DFT results

| Compound | Symmetry | System | Method | Remark | Result |
|---|---|---|---|---|---|
| dicobalt hexacarbonyl tert-butylacetylene adsorbed on Si(100)-(2×1), with one H on each dimer atom | - | molecular adsorption, coverage 0.42 nm⁻² | r2SCAN+rVV10 | - | deformation energy of the surface 0.01 eV; deformation energy of the adsorbate 0.03 eV; interaction energy of the deformed adsorbate and surface -0.63 eV; nonlocal dispersion term of the adsorption energy -0.51 eV |
| adsorbed PH$_3$ on amorphous HfO$_2$ at an OH coverage of 6.7 groups per nm² | - | molecular adsorption, coverage 0.84 nm⁻² | HSE06-D3//r2SCAN+rVV10 | not checked against measurements; one small patch, and a learned potential made the glass | adsorption energy (negative if bound) -0.70 eV |
| amorphous InGaZnO4 | - | O atom (bonded to 2 In and 2 Ga; 3.88 Å from the defect) at interstitial H (charge -1; as H on metal; nearest metals In at 1.8 Å, Zn at 2.0 Å, Ga at 2.9 Å, Ga at 3.0 Å and Ga at 3.2 Å) | HSE06 on r2SCAN geometries | such values missed their lab check; a learned potential made the glass; usually not the lowest form at this charge; includes a lasting rearrangement of the glass | quadrupole coupling C_Q of ¹⁷O 2.49 MHz |
| amorphous In-Ga-O with In:Ga = 2:1 | - | O atom (bonded to 1 In and 2 Ga at 1.83 to 2.17 Å), undefected host, quenched structure no. 1 | LAK on r2SCAN geometries | such values missed their lab check; a learned potential made the glass | quadrupole coupling C_Q of ¹⁷O 5.54 MHz |
| cuprite Cu$_2$O | - | point defect F$_{\mathrm{O}}$ | r2SCAN with HSE06 band edges | spin-orbit coupling matters here, and is left out; may be too deep; the carriers probably lie mostly on the host's atoms; this method missed its lab check | transition level above valence band (0/-1) 0.99 eV; transition level below conduction band (0/-1) 1.04 eV |
| C$_2$H$_5$* → CH$_3$* + CH$_2$* step on ruthenium/silicon-terminated CsCl-type RuSi(110) | - | - | rev-vdW-DF2 | - | C-C distance in the transition state (breaking bond) 2.00 Å; magnitude of the transition state's imaginary frequency (rigid slab) 536 cm-1; net Bader charge on the adsorbate in the transition state -0.69 e; zero-point correction to the forward barrier -0.11 eV |
| slab of hexagonal wurtzite GaN(0001) in contact on both sides with the (0001) surface of short-circuited ruthenium electrodes | - | 8 cation planes thick, hcp Ru strained to fit the film, abrupt single-domain model | r2SCAN+rVV10 | not checked against measurements | lower principal strain of the electrode to fit the film (positive if tensile) 2.1 %; higher principal strain of the electrode to fit the film (positive if tensile) 2.1 % |
| β-Si$_3$N$_4$ | P6$_3$/m, #176 | point defect C$_{\mathrm{N}}$, charge 0, spin 1/2, on the N site with 3 Si at a mean 1.73 Å, about C3h symmetry, nucleus: N with 3 Si at 1.73 Å, 5.79 Å from the atom with the most spin, mean of 2 alike | HSE06 | - | isotropic ¹⁴N hyperfine coupling a 0.29 MHz; axial ¹⁴N hyperfine coupling b (A∥ = a + 2b) 0.20 MHz; quadrupole coupling eQVzz/h of ¹⁴N -2.29 MHz; field-gradient asymmetry η 0.00; net spin on the atom (in its Voronoi cell) 0.003 electrons; net p spin on the atom (in its PAW sphere) 0.002 electrons |
| fcc Cu Σ5 (740)/(810)[001] ATGB | - | - | RPBE | not checked against measurements | work of separation 1.97 J/m² |
| second transition state in the aqueous oxidation of the Si-Si bond of SiH2(OH)-SiH3 (a cluster model of silicon) by peracetic acid | - | 3 further explicit waters, etchant at 1 mol/L, multistep oxidation; at this point: Si-O forms, Si-Si breaks and O-O breaks | B3LYP-D4/C-PCM | - | Si-Si distance (bond to the leaving group) 2.418 Å; magnitude of the imaginary frequency 390 cm-1 |
| gas-phase dissociation MoO2Cl2(py) → MoO2Cl2 + pyridine | - | py: pyridine | B2GP-PLYP-D3(BJ)//ωB97X-D3(BJ) | not checked against measurements | bond dissociation energy at 0 K 0.88 eV |
| rearranged form of amorphous SiO2 with F | - | one impact of a neutral 25 eV H atom, incident along the normal, aimed at a point 0.1 Å from the highest Si atom, on a line that passes 0.89 Å from F 0.8 Å above the top and 0.10 Å from Si 0.4 Å below the top, slab at 0 K, depths below the host's highest atom, negative above it | r2SCAN molecular dynamics | one trajectory, not a mean; a learned potential made the glass | depth of the projectile (at 5.6 fs) -0.27 Å; depth of the projectile (at 6.4 fs) -0.35 Å; depth of the projectile (at 7.4 fs) -0.64 Å; depth of the projectile (at 8.4 fs) -0.94 Å; depth of the projectile (at 9.3 fs) -1.23 Å; depth of the projectile (at 10.3 fs) -1.53 Å |
| one chromium atom on free-standing graphene with a single carbon vacancy whose 3 rim atoms are replaced by nitrogen | - | - | HSE06+rVV10 on r2SCAN+rVV10 geometries | the same calculation in r2SCAN+rVV10 missed its lab check | binding energy (at its deepest site, against the free atom, positive if bound) 3.72 eV; energy relative to an adatom on the pristine sheet (at its deepest site) -3.46 eV |
| oxygen vacancy in amorphous In–Ga–Zn–O (In:Ga:Zn = 3:1:2) | - | 3-site average, local environment of the O site: 3 In | HSE06 | a learned potential made the glass; probably too shallow; leaves out levels buried in the valence band; some of its traps are shallow in r2SCAN, and may ionise in a larger cell | filled Kohn-Sham defect level relative to the conduction band minimum (charge 0) -1.32 eV |
| the gas-phase dissociation WBr5⁺ → WBr4⁺ + Br | - | - | ωB97M-V//ωB97X-D3(BJ) | not checked against measurements | dissociation energy at 0 K 1.25 eV |
| solid Dy(iPr-guan)3 | - | molecular crystal, space group P$\bar{1}$, Z = 2 in the primitive cell | rev-vdW-DF2 | this method missed its lab check on differences between like compounds; this functional's sublimation energies depend on the pseudopotentials | static sublimation energy (no vibrations) 151.0 kJ/mol; sublimation enthalpy at 298 K 147.7 kJ/mol; energy to separate the crystal into unrelaxed molecules 160.7 kJ/mol; energy change of a free molecule on relaxing from its shape in the crystal -9.7 kJ/mol |